DFT results

Q: What does GGA-PBEsol give for monoclinic SnPdAg2 (space group Pm) (-0.5% biaxial strain parallel to (100))?
A: The computed band gap is 0.00 eV.

Q: What does HSE06@PBE give for rutile hafnium dioxide (space group P42/mnm) (-2% biaxial strain parallel to (001))?
A: The computed band gap is 5.86 eV.
Experimentally, unstrained HfO2 (monoclinic, P21/c) has a band gap of 5.8 eV.